Calculated properties

| Compound | System | Method | Remark | Result |
|---|---|---|---|---|
| Si(111) surface with each topmost Si atom bonded to one H atom | etch step (*Si)SiH2Cl + HCl(g) → *SiH + SiH2Cl2(g) (HCl breaking the last Si-Si back bond), 1.15 nm² surface cell | transition-state theory on HSE06-D3(BJ)//r2SCAN+rVV10 with a CCSD(T) cluster correction | r2SCAN+rVV10 missed its lab check on barriers | log10 of the rate of crossing the barrier in s⁻¹ (from the gas at 1 Torr, per free site, 25 °C) -23.9; log10 of the rate of crossing the barrier in s⁻¹ (from the gas at 1 Torr, per free site, 250 °C) -12.6; log10 of the rate of crossing the barrier in s⁻¹ (from the gas at 1 Torr, per free site, 600 °C) -6.5; log10 of the rate constant of crossing the barrier in s⁻¹ (from the adsorbed state, 25 °C) -17.6; log10 of the rate constant of crossing the barrier in s⁻¹ (from the adsorbed state, 250 °C) -5.2 |
| amorphous SiO2 with 4.1 OH per nm² | reaction O-SiHCl2* + H2O → O-SiHCl(OH)* + HCl (co-reactant's ligand exchange; following O-H* + SiHCl3 → O-SiHCl2* + HCl; the grafted Si is bonded to one O of the surface), 1.45 nm² cell | transition-state theory on ωB97M-V//r2SCAN+rVV10 | r2SCAN+rVV10 missed its lab check on barriers; one patch of a glass that a learned potential made | log10 of the rate of crossing the barrier in s⁻¹ (from the gas at 1 Torr, per free site, 100 °C) -1.0; log10 of the rate of crossing the barrier in s⁻¹ (from the gas at 1 Torr, per free site, 200 °C) -0.5; log10 of the rate of crossing the barrier in s⁻¹ (from the gas at 1 Torr, per free site, 300 °C) -0.2; log10 of the rate of crossing the barrier in s⁻¹ (from the gas at 1 Torr, per free site, 400 °C) 0.0; log10 of the rate constant of crossing the barrier in s⁻¹ (from the adsorbed state, 100 °C) 3.1; log10 of the rate constant of crossing the barrier in s⁻¹ (from the adsorbed state, 200 °C) 4.8 |